Formula, Symmetry, Case, Method, Remark, Result
2H-SiC, P63mc, -1% biaxial strain in the (0001) plane, PET-OMAD-S (machine-learned potential), -, "energy relative to the unstrained cell 3.846 meV/atom; mean in-plane stress, positive in tension -6.068 GPa"
CuPb4Se4S4, R3m, "(0001) plane strained biaxially by +2.4%, remaining dimensions unchanged", PET-MAD-S 1.6 (machine-learned potential), -, "energy relative to the unstrained cell 8.488 meV/atom; mean in-plane stress, positive in tension 2.002 GPa"
wurtzite GaP, P63mc, +3% biaxial strain parallel to (0001), PET-OMat-S (machine-learned potential), -, "energy relative to the unstrained cell 20.72 meV/atom; mean in-plane stress, positive in tension 4.884 GPa"
In6P3As2Sb, P-4m2, sheared by +3% between the [100] and [001] axes, GFN1-xTB (tight binding), -, energy relative to the unstrained cell -1.479 meV/atom; shear stress 0.308 GPa
GaAs, -, "(001) plane strained biaxially by +1.5%, remaining dimensions unchanged", DFT-PBE, -, "energy relative to the unstrained cell 4.320 meV/atom; mean in-plane stress, positive in tension 1.896 GPa"
Ge3Si, C2/m, -1% biaxial strain in the (001) plane, Tersoff (force field), -, "energy relative to the unstrained cell 2.452 meV/atom; mean in-plane stress, positive in tension -1.813 GPa"
Sn4Ge2SeTe5, P3m1, -3% biaxial strain in the (0001) plane, DFT-PBEsol, -, "energy relative to the unstrained cell 10.75 meV/atom; mean in-plane stress, positive in tension -1.213 GPa"
Co3Pt2Si10, I4/mmm, "(100) plane strained biaxially by -1.5%, remaining dimensions unchanged", PET-OMat-S (machine-learned potential), -, "energy relative to the unstrained cell 6.661 meV/atom; mean in-plane stress, positive in tension -5.383 GPa"
BaSrTi2O6, Pmm2, under uniaxial strain of +2.25% in the [100] direction, rigid-ion Morse (force field), doubtful, "energy relative to the unstrained cell 2.680 meV/atom; uniaxial stress, positive in tension 3.003 GPa"
In5GaSe6, -, "2D sheet, both in-plane lattice constants changed by -1.5%", DFT (r2SCAN), -, "energy relative to the unstrained cell 4.019 meV/atom; mean in-plane stress, positive in tension -1.250 N/m"
ilmenite-type MnSnO3, R-3, "(0001) plane strained biaxially by +3%, remaining dimensions unchanged", PET-OMat-S (machine-learned potential), -, "energy relative to the unstrained cell 24.55 meV/atom; mean in-plane stress, positive in tension 9.770 GPa"
Mg2ZnO3, P-3m1, -2.4% biaxial strain parallel to (0001), MACE-MPA-0 (machine-learned potential), -, "energy relative to the unstrained cell 12.77 meV/atom; mean in-plane stress, positive in tension -8.961 GPa"
SnPtS4, P2/m, "+1% biaxial strain in the (100) plane, other dimensions held", PET-OMat-S+D3(BJ) (machine-learned potential), -, "energy relative to the unstrained cell 2.635 meV/atom; mean in-plane stress, positive in tension 2.057 GPa"
Zr2MoN3, P-3m1, "+2% biaxial strain in the (0001) plane, other dimensions held", PET-OMAD-S (machine-learned potential), -, "energy relative to the unstrained cell 15.81 meV/atom; mean in-plane stress, positive in tension 10.87 GPa"
Ba2ZrSnO6, P4/mmm, "(100) plane strained biaxially by +3%, remaining dimensions unchanged", PET-OMAD-S (machine-learned potential), -, "energy relative to the unstrained cell 26.89 meV/atom; mean in-plane stress, positive in tension 9.206 GPa"
Ti2SnO6, C2, "(001) plane strained biaxially by +2%, remaining dimensions unchanged", DFT (r2SCAN), -, "energy relative to the unstrained cell 0.276 meV/atom; mean in-plane stress, positive in tension 0.488 GPa"
Cd6S5Se, P3m1, +0.8% biaxial strain parallel to (10-10), MACE-MPA-0 (machine-learned potential), -, "energy relative to the unstrained cell 0.729 meV/atom; mean in-plane stress, positive in tension 0.543 GPa"
In3GaTe2Se2, P3m1, "+1.6% uniaxial strain along [11-20], other dimensions held", PBE+D3(BJ), -, "energy relative to the unstrained cell 1.412 meV/atom; uniaxial stress, positive in tension 0.914 GPa"
ScIn2GaN4, Cmmm, under uniaxial strain of +0.75% in the [001] direction, DFT-PBE, -, "energy relative to the unstrained cell 0.332 meV/atom; uniaxial stress, positive in tension 1.363 GPa"
Ta2NbN3, P-6, -1% biaxial strain in the (10-10) plane, PET-OMAD-S (machine-learned potential), -, "energy relative to the unstrained cell 3.997 meV/atom; mean in-plane stress, positive in tension -5.695 GPa"
rock-salt ZnO, Fm-3m, +3% shear strain between [110] and [001], rigid-ion Morse (force field), -, energy relative to the unstrained cell 3.143 meV/atom; shear stress 3.708 GPa
ordered Sn0.25Ge0.75Se, Pm, under uniaxial strain of +2% in the [100] direction, rev-vdW-DF2, -, "energy relative to the unstrained cell 0.584 meV/atom; uniaxial stress, positive in tension 0.401 GPa"
YScTi2O7, C2, -2% uniaxial strain along [100], DFT-PBEsol, -, "energy relative to the unstrained cell 2.482 meV/atom; uniaxial stress, positive in tension -2.845 GPa"
Ga5AlP6, C222, -2.4% biaxial strain parallel to (001), PET-OMAD-S (machine-learned potential), -, "energy relative to the unstrained cell 9.236 meV/atom; mean in-plane stress, positive in tension -3.120 GPa"